Calculated properties

Formula; System; Theory; Remark; Result
gaseous niobium pentafluoride (NbF5); Nb atom (bonded to 5 F), molecule in vacuo; RPBE ΔSCF on r2SCAN+rVV10 geometries; "its lab check passed, but lacked some of these elements; its calibration, in a metal, may not carry over; less sure for a transition metal in a compound"; binding energy E_b of the niobium 3d5/2 level with respect to the vacuum level on a scale anchored to one measured peak 216.50 eV
Ga-Zn-O in the amorphous phase (Ga:Zn at. ratio 5:1); "O atom (bonded to 3 Ga; 2.17 Å from the defect) at an O vacancy holding one H (charge -1; as H on metal; the missing O was bonded to 3 Ga; nearest metals Ga at 1.5 Å, Ga at 1.7 Å, Ga at 2.1 Å, Ga at 3.2 Å and Ga at 3.4 Å)"; DFT-r2SCAN; "not checked against measurements; a learned potential made the glass; metals trap two of the electrons, and in HSE06 such forms are almost never as stable as charge +1; without the cell's charged background, about 0.2 eV higher per unit of positive charge; with the core hole its sign may differ"; "ΔE_B(O 1s, initial state) with respect to the pristine-film O average -0.43 eV; initial-state O 1s core-level binding energy shift relative to the same atom in the defect-free structure -0.47 eV"
the gas-phase reaction Al(dmap)(CH3)2 → Al(CH3N(CH3)CHCH(CH3)O)(CH3) + CH4; dmap: 1-dimethylamino-2-propoxide; rev-vdW-DF2//PBE0-D3(BJ); not checked against measurements; ΔH_r(T = 298 K) 146.7 kJ/mol
OH-terminated amorphous Al2O3 (7.2 OH nm⁻²); "reaction [C5H7O2]* + WCl5 → Cl* + [C5H7O2]WCl4* at a full inhibitor layer of acetylacetone (enol) (bound by Hacac + OH* → C5H7O2* + H2O; 3.6 per nm²), less one molecule per cell,, supercell area of 1.11 nm²"; HSE06-D3(BJ)//r2SCAN+rVV10; "not checked against measurements; a surface atom is drawn up, over an unknown barrier; includes a rearrangement of the surface; one patch of a glass that a learned potential made; the slab has a lower form"; E(adsorbed products) − E(separated reactants) -1.49 eV